DFT results

indium phosphide, Cd–Cd defect pair (CdIn–CdIn), charge -1, spin 1/2, about C2v symmetry, nucleus: P with 2 In at 2.52 Å and 2 Cd at 2.60 Å, with the most spin
functional: DD-PBE0 on HSE06 geometries
remark: probably depends on the cell's size
net spin on the atom (in its Voronoi cell): 0.249 electrons

monoclinic hafnium oxide, C–Ta defect pair (CO–TaHf), charge -2, spin 1/2, on the O site with 4 Hf at a mean 2.20 Å, about C1 symmetry, nucleus: Hf with 6 O at 2.06 to 2.27 Å and 1 C at 2.19 Å, 3.42 Å from the atom with the most spin
functional: r2SCAN on HSE06 geometries
net spin on the atom (in its Voronoi cell): 0.025 electrons

zinc-blende Si0.5Ge0.5, Si-site Se (SeSi), an ordered alloy, charge +1, spin 1/2, about Td symmetry, nucleus: Ge with 3 Si at 2.38 to 2.39 Å and 1 Se at 2.60 Å, with the most spin, mean of 4 alike
functional: PBEsol on HSE06 geometries
net spin on the atom (in its Voronoi cell): 0.106 electrons

4H-silicon carbide, B–F defect pair (B(C)–F(i)), 4H polytype, charge -1, spin 1/2, on the quasi-cubic site of C, about Cs symmetry, nucleus: F with 3 Si at 1.88 to 1.93 Å and 1 B at 2.14 Å, part of the defect, 2.14 Å from the atom with the most spin
functional: HSE06
remark: this charge is never the stable one
net spin on the atom (in its Voronoi cell): 0.106 electrons
net s spin on the atom (in its PAW sphere): 0.004 electrons
net p spin on the atom (in its PAW sphere): 0.092 electrons

gallium phosphide, Ga-site Hf (HfGa), charge -1, spin 1, about C3v symmetry, nucleus: Ga with 4 P at 2.34 to 2.37 Å, 3.89 Å from the atom with the most spin, mean of 6 alike
functional: HSE06
net spin on the atom (in its Voronoi cell): 0.031 electrons
net s spin on the atom (in its PAW sphere): 0.019 electrons
net p spin on the atom (in its PAW sphere): 0.010 electrons
net d spin on the atom (in its PAW sphere): 0.001 electrons

ordered Hf0.5Zr0.5O2 in Pc, Ta–Y defect pair (TaHf–YZr), polar orthorhombic phase, Hf and Zr in alternate (001) planes, charge -1, spin 1/2, about C1 symmetry, nucleus: Hf with 7 O at 2.05 to 2.28 Å, 3.79 Å from the atom with the most spin
functional: PBEsol on HSE06 geometries
net spin on the atom (in its Voronoi cell): 0.005 electrons

silicon, Be substitutional (BeSi), charge -1, spin 1/2, about Cs symmetry, nucleus: Si with 4 Si at 2.36 to 2.37 Å, 3.91 Å from the atom with the most spin
functional: PBEsol on HSE06 geometries
remark: probably depends on the cell's size
net spin on the atom (in its Voronoi cell): 0.019 electrons

gallium arsenide, B–vacancy defect pair (BGa–VAs), charge 0, spin 1/2, about Cs symmetry, nucleus: Ga with 4 As at 2.45 to 2.49 Å, 3.92 Å from the atom with the most spin, mean of 2 alike
functional: r2SCAN on HSE06 geometries
remark: this charge is never the stable one
net spin on the atom (in its Voronoi cell): 0.006 electrons

aluminum nitride, Be–Ge defect pair (BeAl–GeAl), charge +1, spin 1/2, about C1 symmetry, nucleus: Ge with 4 N at 1.87 to 1.88 Å, part of the defect, 3.75 Å from the atom with the most spin
functional: DD-PBE0 on HSE06 geometries
net spin on the atom (in its Voronoi cell): 0.000 electrons

rutile SnO2 in P42/mnm, Mn on Sn's site, charge +1, spin 2, about C2v symmetry, nucleus: Sn with 6 O at 2.05 to 2.11 Å, 3.7 Å from the atom with the most spin, mean of 4 alike
functional: PBEsol on HSE06 geometries
net spin on the atom (in its Voronoi cell): 0.001 electrons

diamond-cubic Ge in Fd-3m, Ag on Ge's site, at the measured lattice, charge -2, spin 1/2, about Cs symmetry, nucleus: Ge with 4 Ge at 2.45 to 2.46 Å, 6.09 Å from the atom with the most spin, mean of 2 alike
functional: PBEsol on HSE06 geometries
remark: probably depends on the cell's size; sensitive to the k-mesh
net spin on the atom (in its Voronoi cell): 0.031 electrons

monoclinic zirconia, N–Nb defect pair (NO–NbZr), charge +1, spin 1/2, on the O site with 3 Zr at a mean 2.09 Å, about C1 symmetry, nucleus: Nb with 6 O at 1.91 to 2.23 Å and 1 N at 2.02 Å, part of the defect, 2.02 Å from the atom with the most spin
functional: PBEsol on HSE06 geometries
remark: this charge is never the stable one
net spin on the atom (in its Voronoi cell): -0.017 electrons

C in Fd-3m, Al on C's site next to N on C's site, charge -1, spin 1/2, about Cs symmetry, nucleus: C with 4 C at 1.49 to 1.55 Å, 1.49 Å from the atom with the most spin, mean of 2 alike
functional: r2SCAN on HSE06 geometries
net spin on the atom (in its Voronoi cell): -0.005 electrons

hexagonal La2O3 in P-3m1, Zn on La's site, charge 0, spin 1/2, about Cs symmetry, nucleus: La with 7 O at 2.32 to 2.84 Å, 5.28 Å from the atom with the most spin, mean of 2 alike
functional: r2SCAN on HSE06 geometries
remark: a lower, rearranged state exists
net spin on the atom (in its Voronoi cell): 0.001 electrons